HISS + one-dimensional multiphonon theory with HSE06 coupling run on wurtzite zinc(II) oxide, Sb_{Zn}, overall spin moment 1 μB when the defect charge is +2, 0 μB when it is +1 (remark: one charge is never the lowest (negative U); such values missed their lab check badly, and real capture can be far faster) finished: direct multiphonon capture cross-section at 300 K (hole capture at charge +1) = 4.6e-22 cm²
rev-vdW-DF2 run on reaction AlCl3* → AlCl2* + Cl* on Al-terminated γ-TiAl(110) precovered with 6.6 I per nm², in-plane cell area 1.37 nm² (remark: this method missed its lab check on clean surfaces' barriers; the surface itself rearranges; the barrier may be far too high, as the path may not begin at the reactant's lowest pose; may include a further rebuilding of the surface) finished: activation barrier from the adsorbed reactant = 0.87 eV
r2SCAN run on polar Pca2₁ Hf₀.₅Zr₀.₅O₂ containing Tb on 18.8% of cation sites together with compensating O-site vacancies on 4.69% of O sites, unstressed, one Hf₁₃Zr₁₃Tb₆O₆₁ special quasi-random structure, single-domain, long axis labelled 1, positive 3 along the polarization relative to the fluorite parent phase (remark: not checked against measurements; the polar phase is strongly distorted; a more distorted form of the stress-free polar phase is lower) finished: elastic constant C11 = 314 GPa, elastic constant C22 = 371 GPa, elastic constant C33 = 364 GPa, elastic constant C23 = 130 GPa, elastic constant C13 = 103 GPa, elastic constant C12 = 130 GPa
HSE06 run on a regular Si-Si bond with added 2 F near the interface of SiO2 on relaxed Si0.5Ge0.5(001), 0.7 Å into the Si0.5Ge0.5 from interface 2 (remark: one site in one model) finished: net spin moment (charge state 0) = 0.00 μB
HSE06 band edges on the r2SCAN+rVV10 line-up run on wurtzite-phase AlN (0001) layer between two grounded Ru (0001) contacts, 16 cation monolayers (ML), hcp Ru lattice-matched to the film by strain, ideal abrupt interfaces, one domain (remark: this method missed its lab check; sensitive to the k-mesh) finished: electron barrier (interface that the polarization points away from) = 3.15 eV, electron barrier (interface that the polarization points toward) = 3.27 eV, hole barrier (interface that the polarization points away from) = 2.52 eV, hole barrier (interface that the polarization points toward) = 2.40 eV
r2SCAN+rVV10//rev-vdW-DF2 run on step Mo((CH₃)₃CN)2(N(CH₃)₂)2* ⟶ Mo(CH₃C(CH₂)(CH₃)N)((CH₃)₃CN)(N(CH₃)₂)2* + H* over Mo(321) bearing 5.4 × 10¹⁴ CO cm⁻², in-plane cell area 1.67 nm² (remark: the same calculation in rev-vdW-DF2 missed its lab check on clean surfaces' barriers) finished: activation barrier from the adsorbed reactant = 0.66 eV, energy of the transition state relative to the gas-phase reactant = -3.10 eV, energy of the transition state less that on the clean surface, both relative to the gas = 1.63 eV
PBEsol + non-self-consistent spin-orbit coupling on rescaled r2SCAN geometries run on Ru₂Si (Pnma), freestanding 0.7 nm (100) film, [001] transport at 300 K, 16 atomic layers, two Ru-terminated surfaces with an as-cut outer Ru–Si interlayer distance of 0.18 Å (remark: not checked against measurements; functionals differ widely on its moments) finished: ballistic conductance per width (Fermi level shifted by -0.2 eV) = 3.46 G₀/nm, ballistic conductance per width (Fermi level shifted by -0.1 eV) = 2.54 G₀/nm, ballistic conductance per width (Fermi level shifted by +0.1 eV) = 3.35 G₀/nm, ballistic conductance per width (Fermi level shifted by +0.2 eV) = 2.60 G₀/nm
LAK on r2SCAN geometries run on a-InGaZnO (In:Ga:Zn = 3:1:2), O atom (bonded to 3 In and 1 Zn; 2.99 Å from the defect) at an O vacancy holding one H (charge -1; as H on metal; the missing O was bonded to 3 In; nearest metals In at 1.9 Å, In at 2.2 Å, In at 2.2 Å, Zn at 3.5 Å and Zn at 3.5 Å) (remark: such values missed their lab check; a learned potential made the glass; it may ionize in a larger cell; metals trap two of the electrons, and in HSE06 such forms are almost never as stable as charge +1; includes a lasting rearrangement of the glass) finished: quadrupole coupling C_Q of ¹⁷O = -3.01 MHz
r2SCAN+rVV10 run on monoclinic (P21/c) ZrO2 with Zn on 6.25% of the cation sites and W on 6.25% of the cation sites, stress-free, one quasi-random Zr28Zn2W2O64 cell finished: mean Bader charge of Zn = 1.41 e, mean Bader charge of Zr = 2.68 e, mean Bader charge of W = 3.14 e, mean Bader charge of O = -1.31 e
rev-vdW-DF2 run on CH₃C(CH₃)N* on Al-terminated Ni₂Al₃(101̄1) (remark: this method missed its lab check) finished: formation energy (against CH4(g), NH3(g) and H2(g)) = 1.15 eV
r2SCAN run on amorphous Ga-Zn-O with Ga:Zn = 1:2, Ga atom (bonded to 4 O; 3.58 Å from the defect) at interstitial H (charge -1; as a hydroxyl; nearest metals Ga at 2.3 Å, Zn at 2.4 Å, Zn at 2.6 Å, Zn at 2.7 Å and Zn at 3.0 Å) (remark: such values missed their lab check; a learned potential made the glass; metals trap two of the electrons, and in HSE06 such forms are almost never as stable as charge +1; includes a lasting rearrangement of the glass) finished: quadrupole coupling C_Q of ⁷¹Ga = -23.6 MHz, field-gradient asymmetry η = 0.19
r2SCAN run on p(2×2)-reconstructed Ge(100) slab (initially adsorbate-free, tilted dimers) with F added at a surface density of 3.1 nm⁻², recoil ejection of F from the surface, PKA: outermost F with 1 F–Ge bond to the surface, direction: outward normal, cell: 1.28 nm², temperature: 0 K finished: length of its F-Ge bond to the surface (before the kick) = 1.77 Å, Bader charge of the kicked F (before the kick) = -0.67 e
HSE06 run on monoclinic hafnium dioxide (P2₁/c), nearest-neighbor Liᵢ–La_{Hf} pair, charge +1, spin 1/2, about C1 symmetry, nucleus: Hf with 7 O at 2.01 to 2.21 Å, 2.21 Å from the atom with the most spin finished: net spin on the atom (in its Voronoi cell) = -0.005 electrons, net d spin on the atom (in its PAW sphere) = -0.004 electrons
r2SCAN run on initially bare Si(100), with buckled dimers (p(2×2)), then modified (added HBr: 0.8 per nm²), recoil ejection of H from the surface, kick along the outward normal to the H atom, which has 1 H-Si bond to the surface and lies 0.63 Å below the highest atom, 1.18 nm² cell at 0 K finished: length of its H-Si bond to the surface (before the kick) = 1.49 Å, Bader charge of the kicked H (before the kick) = -0.60 e
RPBE//rev-vdW-DF2 run on surface reaction CH₃CH₂OH* → CH₃CH₂O* + H* on the (0001) face of ruthenium at an initial methylcyclopentadienyl (MeCp) coverage of 1.9 nm⁻², in-plane cell area 1.59 nm² (remark: any barrier to entering the layer is left out) finished: energy of the transition state relative to the gas-phase reactant = 0.87 eV
a mean-field microkinetic model on r2SCAN+rVV10//rev-vdW-DF2 (worse than guessing on published processes) run on thermal ALD of Co on Co(0001) from Co(CH2CHCH2)(CO)3, then (CH3)2NNH2, doses: 10 Pa for 2 s then 100 Pa for 10 s, with 5 s purges (remark: this model missed its lab check; the model has no sink for the precursor's carbon, so any that stays limits growth; saturation is unsure, as dense layers rebuild the surface; unlimited, CVD-like growth from an endless supply of gas, with solid C favoured) finished: net Co growth per cycle (200 °C) = 0.17 atoms/nm²